Calculated properties

formula & system & method & remark & result \\
\hline
wurtzite-structure AlN containing 8.33 at.% boron and 8.33 at.% yttrium relative to total cations & stress-free, single Al₄₀B₄Y₄N₄₈ special quasirandom structure, lowest-barrier path found without constraints for polarization reversal in 48 formula units & r²SCAN & not checked against measurements & energy barrier to polarisation reversal, ΔE_b 69.5 meV per formula unit \\
polar Pca2₁ HfO₂ containing Gd on 6.25% of cation sites together with compensating O-site vacancies on 1.56% of O sites & (001) thin film, in-plane biaxial strain +2%, one Hf₃₀Gd₂O₆₃ quasirandom supercell, homogeneous ferroelectric switching along the Pbcm path in which O²⁻ penetrates the cation planes & r²SCAN+rVV10 & not checked against measurements & energy barrier to polarisation reversal, ΔE_b 164.9 meV per formula unit; energy difference between the reversed and initial states at fixed dopant positions 4.7 meV per formula unit; P_s = ΔP/2 along the c axis 69.5 μC/cm2 \\
polar Pca2₁ phase of Hf₀.₅Zr₀.₅O₂ with 3.12 cat.% La and F on 1.56% of anion sites & stress-free, one SQS (Zr₁₆Hf₁₅LaO₆₃F), homogeneous switching, polar layers become spacers and spacers become polar & HSE06 on r²SCAN+rVV10 geometries & not checked against measurements; may be too low, as this method's own top may lie elsewhere; another path to the same state is lower & energy barrier to polarisation reversal, ΔE_b 46.1 meV per formula unit \\
ZrO₂, polar orthorhombic phase (Pca21) & (101) film, biaxial strain ε = +1%, uniform switching, oxygen passing through the cation planes via the Pbcm structure & DFT-LDA & not checked against measurements & energy barrier to polarisation reversal, ΔE_b 151.5 meV per formula unit; P_s = ΔP/2 along the c axis 67.5 μC/cm2 \\
polar orthorhombic (Pca21) Hf0.5Zr0.5O2 with N on 3.12% of the anion sites and compensating vacancies on 1.56% of the O sites & (111) film at +2% biaxial strain, one quasi-random Hf16Zr16O61N2 cell, lowest unconstrained path found for polarization reversal in 32 formula units & r²SCAN+rVV10 & not checked against measurements & energy barrier to polarisation reversal, ΔE_b 32.3 meV per formula unit \\